Calculated properties

With r2SCAN, we obtain for Pd4Te (space group Fdd2) a density of electronic states at ε_F of 0.65 per eV per atom.

Calculations on Sr2ZnBiN (space group P4/mmm) with r2SCAN yield a per-atom electron population of the occupied Zn(3d) states of 9.9, a centroid of the occupied Zn 3d PDOS (E_F = 0) of -7.92 eV, a per-atom electron population of the occupied Bi(6s) states of 1.8, a centroid of the occupied Bi 6s PDOS (E_F = 0) of -10.69 eV, a per-atom electron population of the occupied Bi(6p) states of 4.7 and a centroid of the occupied Bi 6p PDOS (E_F = 0) of -2.06 eV.

With r2SCAN, we obtain for LaScZrIr2 (space group I-4m2) a theoretical density of 9.76 g cm⁻³.

With r2SCAN, we obtain for Y8SiSe3S4 (space group R-3m) an interband contribution to ε_2 at 3 eV of 4.2 and an interband contribution to ε_2 at 5 eV of 5.2.

Calculations on Ir2GaB2 (space group I4/mmm) with r2SCAN yield a theoretical bandgap energy of 0.00 eV.

Calculations on La7Bi (space group Fm-3m) with r2SCAN yield an interband contribution to ε_2 at 3 eV of 9.4 and an interband contribution to ε_2 at 5 eV of 5.1.

With r²SCAN+U, we obtain for Sr2MnRhO6 (space group I4/m) a ρλ along the worst axis of 26.9 ×10⁻¹⁶ Ω m² and a charge-current spin polarization P_j of -31 %.

With r²SCAN+rVV10, we obtain for Ba2PaScAs4 (space group P2/m) a splitting of the top two valence bands of 0.33 eV.

With r²SCAN+rVV10, we obtain for AuSbPo (space group C2/c) a per-atom electron population of the occupied Au(5d) states of 9.6, a centroid of the occupied Au 5d PDOS (E_F = 0) of -4.77 eV, a per-atom electron population of the occupied Sb(5s) states of 1.9, a centroid of the occupied Sb 5s PDOS (E_F = 0) of -9.11 eV, a per-atom electron population of the occupied Sb(5p) states of 3.2 and a centroid of the occupied Sb 5p PDOS (E_F = 0) of -3.21 eV.

With r2SCAN, we obtain for CsPb2PuO6 (space group R3) an in-plane (ab) hole effective mass of 2.2 m₀ and an effective mass of holes in the c direction of 1.4 m₀.

With r2SCAN, we obtain for LaMgGa4 (space group P6/mmm) a width of the hyperbolic region of 0.00 eV and an average interband contribution to Im(ε) in the 800–2500 nm range of 63.

Calculations on Na3Y3NpS8 (space group R-3m) with HSE06 yield a theoretical bandgap energy of 3.08 eV.

With r2SCAN, we obtain for Nb14VGa (space group P4/mmm) a per-atom electron population of the occupied Nb(4d) states of 4.2, a centroid of the occupied Nb 4d PDOS (E_F = 0) of -1.77 eV, a per-atom electron population of the occupied V(3d) states of 3.8, a centroid of the occupied V 3d PDOS (E_F = 0) of -1.37 eV, a per-atom electron population of the occupied Ga(4s) states of 1.1 and a centroid of the occupied Ga 4s PDOS (E_F = 0) of -7.12 eV.

Calculations on EuAmV2O8 (space group I-4m2) with r2SCAN yield a per-atom electron population of the occupied Eu(5d) states of 1.0, a centroid of the occupied Eu 5d PDOS (E_F = 0) of -4.17 eV, a per-atom electron population of the occupied Eu(4f) states of 6.3, a centroid of the occupied Eu 4f PDOS (E_F = 0) of -1.10 eV, a per-atom electron population of the occupied Am(6d) states of 1.2 and a centroid of the occupied Am 6d PDOS (E_F = 0) of -4.33 eV.

Calculations on MgV4Rh5 (space group P4/mmm) with r2SCAN yield an interband contribution to ε_2 at 3 eV of 21 and an interband contribution to ε_2 at 5 eV of 8.6.

Calculations on HoCrO3 (space group Pnma) with r²SCAN+U yield an average volume of holmium atoms by Bader partitioning of 12.4 Å3, an average volume of chromium atoms by Bader partitioning of 7.4 Å3 and an average volume of oxygen atoms by Bader partitioning of 11.4 Å3.

Calculations on KNaPuCl6 (space group P-31c) with r²SCAN+rVV10 yield a formation energy of -2.20 eV atom⁻¹.

Calculations on Li2ReH9 (space group Cm) with r²SCAN shifted to the HSE06 gap yield a direct optical absorption onset E_onset at 1 μm⁻¹ of 6.06 eV, a theoretical offset of the absorption onset above the band gap of 0.30 eV, a direct optical absorption onset E_onset at 10 μm⁻¹ of 6.58 eV, a direct optical absorption coefficient α at λ = 589 nm of 0.00 per μm and a limiting efficiency of a 0.5-micrometre-thick solar cell based on the direct absorption spectrum of 0.0 %.

Calculations on Cs3Nd2HoTe6 (space group C2/m) with r²SCAN+rVV10 yield a closest Ho–Te contact distance of 3.10 angstrom, a closest Nd–Te contact distance of 3.18 angstrom and a closest Cs–Te contact distance of 3.76 angstrom.

Calculations on MgZr2Cu3 (space group P-3m1) with r2SCAN yield a closest Mg–Cu contact distance of 2.73 angstrom and a closest Zr–Cu contact distance of 2.74 angstrom.

With r²SCAN+rVV10, we obtain for CaLaBi6 (space group P4/mmm) a V_zz at the Ca nucleus of 0.14 ×10²¹ V/m², a quadrupole asymmetry parameter for calcium of 0.00, a magnitude of C_Q(Ca) of 0.140 MHz, a maximum calcium nuclear quadrupole resonance (NQR) frequency of 0.030 MHz, a V_zz at the La nucleus of 0.29 ×10²¹ V/m² and a quadrupole asymmetry parameter for lanthanum of 0.00.

Calculations on Ba2Pd6SiP (space group R-3m) with r2SCAN yield a reflectance (λ = 450 nm) of 47 %, a reflectance (λ = 550 nm) of 46 %, a reflectance (λ = 633 nm) of 46 % and a reflectance (λ = 650 nm) of 45 %.

Calculations on Zr4AuZn (space group P4/mmm) with r2SCAN yield a V_zz at the Zn nucleus of -1.19 ×10²¹ V/m², a quadrupole asymmetry parameter for zinc of 0.00, a magnitude of C_Q(Zn) of 3.51 MHz and a maximum zinc nuclear quadrupole resonance (NQR) frequency of 1.05 MHz.

With r2SCAN, we obtain for Cd(BH4)2 (space group P4_2nm) a CBM effective mass of 0.43 m₀.